{"formula": "rhombohedral antimony arsenide (SbAs)", "sg": "No. 160", "case": "neutral C at an interstitial site, 32-atom simulation cell", "xc": "r2SCAN meta-GGA", "near-Fermi-level density of states (DOS, window half-width ≈ 0.4 eV) [states/eV per atom]": 0.226}